r2SCAN predicts that GaNb6Ti in Amm2 has an electron-phonon resistivity at 300 K of 60.7 μΩ cm.
r2SCAN gives Ti2ScN2 in Immm an electron-phonon resistivity at 300 K of 27.1 μΩ cm.
PBEsol gives RhScMg in I4mm (remark: doubtful) an electron-phonon resistivity at 300 K of 24.8 μΩ cm.
r2SCAN predicts that NiGaSn in F-43m has an electron-phonon resistivity at 300 K of 7.1 μΩ cm.
PBEsol gives Ru2GeSb in Pmc2_1 an electron-phonon resistivity at 300 K of 90.7 μΩ cm.
r2SCAN gives Ga4ZrSc in F-43m (remark: doubtful: two programs disagree under PBEsol) an electron-phonon resistivity at 300 K of 26.8 μΩ cm.
PBEsol gives Ga3IrLa in I4mm an electron-phonon resistivity at 300 K of 33.7 μΩ cm.
PBEsol predicts that BaPtP in P-6m2 has an electron-phonon resistivity at 300 K of 48.3 μΩ cm.
PBEsol gives Rh2GeSb in Pmc2_1 an electron-phonon resistivity at 300 K of 22.8 μΩ cm.
PBEsol gives ZnPt2Y in I4/mmm an electron-phonon resistivity at 300 K of 13.1 μΩ cm.
PBEsol gives Zn4NiPtLa2 in Amm2 an electron-phonon resistivity at 300 K of 34.9 μΩ cm.
PBEsol predicts that ordered Hf2Ga0.5Al0.5N in P-6m2 has an electron-phonon resistivity at 300 K of 22.3 μΩ cm.
r2SCAN predicts that ScLaSe2 in R-3m (on the lattice of YScSe2) has an electron-phonon resistivity at 300 K of 21.7 μΩ cm.
PBEsol gives Al4Ag2MoNb in P-4m2 an electron-phonon resistivity at 300 K of 49.2 μΩ cm.
PBEsol gives Al4Ni3Pt in Cmmm an electron-phonon resistivity at 300 K of 10.3 μΩ cm.
PBEsol gives AgPd2Mg in Fm-3m an electron-phonon resistivity at 300 K of 3.8 μΩ cm.
r2SCAN gives YTa3Al8 in R3m an electron-phonon resistivity at 300 K of 52.1 μΩ cm.
r2SCAN gives Sc4Zr in I4/m an electron-phonon resistivity at 300 K of 105.2 μΩ cm.
r2SCAN gives HfScO in P4/nmm an electron-phonon resistivity at 300 K of 81.6 μΩ cm.
PBEsol gives Mo2Zr2C3 in R-3m an electron-phonon resistivity at 300 K of 43.8 μΩ cm.
r2SCAN gives Co3YB2 in P6/mmm an electron-phonon resistivity at 300 K of 16.9 μΩ cm.
r2SCAN gives InZnCuBa in R3m an electron-phonon resistivity at 300 K of 40.0 μΩ cm.
PBEsol gives NiZnSb2 in P-3m1 an electron-phonon resistivity at 300 K of 15.9 μΩ cm.
PBEsol gives PdIrMg4Ge2 in P-6m2 an electron-phonon resistivity at 300 K of 10.7 μΩ cm.
PBEsol gives CuAu3 in Pm-3m an electron-phonon resistivity at 300 K of 4.9 μΩ cm. Measurements on CuAu3 (Pm-3m) find a resistivity of 3.7 μΩ cm (298 K, ordered, phonon part only).
PBEsol gives AlZnTi in Immm an electron-phonon resistivity at 300 K of 29.8 μΩ cm.
r2SCAN predicts that Sr2PdGa3 in Pmm2 has an electron-phonon resistivity at 300 K of 35.0 μΩ cm.
PBEsol gives SnPt6Mg in P4/mmm an electron-phonon resistivity at 300 K of 26.1 μΩ cm.
r2SCAN gives BaAu2Al3 in P6/mmm an electron-phonon resistivity at 300 K of 16.0 μΩ cm.
PBEsol gives InPt2Mg in P4/mmm an electron-phonon resistivity at 300 K of 3.7 μΩ cm.
r2SCAN gives Zn2ScLa in Fm-3m (remark: doubtful) an electron-phonon resistivity at 300 K of 113.7 μΩ cm.
r2SCAN gives Pt6NbTi in P4/mmm an electron-phonon resistivity at 300 K of 50.1 μΩ cm.